crystal  space group  system  method  result  observed
anatase-type ZrO<sub>2</sub>  -  -  PBEsol  lattice constant a 4.001 Å; lattice parameter c 10.66 Å; crystallographic density D<sub>x</sub> 4.796 g/cc; mean nearest-neighbour (NN) spacing 2.067 Å; average bond length from Zr to its 6 closest atoms 2.093 Å  ZrO2 (phase not stated): density 5.68 g/cm³ (powder, 298 K)
ZrS<sub>2</sub>  -  two-dimensional (2D) nanosheet, bilayer, parallel stacking, S above subsurface S  PBE+D3(BJ)  lattice constant a 3.635 Å; mean nearest-neighbour (NN) spacing 2.557 Å; thickness between the outermost atoms 8.662 Å; interlayer separation d (center to center) 5.741 Å  -
MoTe<sub>2</sub>  -  two-dimensional (2D) nanosheet, bilayer, parallel stacking, Te above a hollow site  rev-vdW-DF2  lattice constant a 3.534 Å; mean nearest-neighbour (NN) spacing 2.730 Å; thickness between the outermost atoms 10.69 Å; interlayer separation d (center to center) 7.063 Å  -
NbTiSi<sub>2</sub>  Immm, no. 71  -  PBE  lattice constant a 3.573 Å; lattice constant b 4.542 Å; lattice parameter c 7.538 Å; crystallographic density D<sub>x</sub> 5.346 g/cc; mean nearest-neighbour (NN) spacing 2.585 Å; average bond length from Ti to its 12 closest atoms 2.812 Å  -